optPBE-vdW run on Ti₃Pt₄Si₄ (space group C2/m, No. 12), Ga replacing Si (next to 6 Pt and 3 Ti), 1 in 12 finished: D(E) averaged from about 0.4 eV below to about 0.4 eV above EF = 0.556 states/eV per atom
MS0 run on Sc₅O₂ (space group C2/c, No. 15) finished: D(E) averaged from about 0.4 eV below to about 0.4 eV above EF = 0.952 states/eV per atom